Computed values

Task: estimate the r2SCAN result for diffusion of interstitial phosphorus in tantalum heminitride (Ta₂N) (P3̄1m) (at the rate-limiting saddle point for three-dimensional migration, P adjacent to 6 Ta and 1 N, host N shifted off the lattice sites, while at equilibrium P replaces one N and pushes it out).
Answer: lowest of the three local vibrational mode energies of P (host atoms fixed) 59 meV, intermediate ħω of the three localized P modes in a rigid host lattice 62 meV and highest of the three localised-mode energies of phosphorus (frozen host) 62 meV

Task: estimate the r2SCAN result for P at a vacancy trap on the W sublattice of tungsten silicide (WSi₂) (I4/mmm) (P coordinated by 7 Si and 1 W).
Answer: lowest of the three local vibrational mode energies of P (host atoms fixed) 33 meV, intermediate ħω of the three localized P modes in a rigid host lattice 36 meV and highest of the three localised-mode energies of phosphorus (frozen host) 41 meV

Q: What does r2SCAN give for diffusion of interstitial phosphorus in nickel monosilicide (NiSi) (Pnma) (at the highest saddle point of the 3D migration path, P with 4 Si and 5 Ni neighbors and host Si off-site, while at the energy minimum P displaces one Si and sits on its site)?
A: The lower P vibrational frequency ħω normal to the jump path in a rigid host lattice is 44 meV and the ħω of P (stiffer of two modes perpendicular to the path, fixed host) is 49 meV.